First-principles data

## CdMg3Te4 (No. 215), antimony at the cadmium position, alloy with ordered site occupancies
r2SCAN+rVV10 results
distance from the Sb atom to its nearest neighbour, Te (charge -1): 2.98 Å
displacement of the Sb atom from the lattice site (charge -1): 1.14 Å